{"compound": "α-cristobalite SiO2(101) with 4.9 Cl per nm²", "system": "etch step (*O)2SiCl2 + HF(g) → (*O)SiCl2F + *OH (HF breaking the Si-O back bond; once the site has reacted with 1 HCl), 1.63 nm² cell", "method": "r²SCAN+rVV10", "remark": "charges from the smooth valence density", "total QTAIM charge of the gas-derived atoms at the transition state [e]": -0.10, "Bader charge summed over all atoms from the incoming gas in the adsorbed-product configuration [e]": -0.16}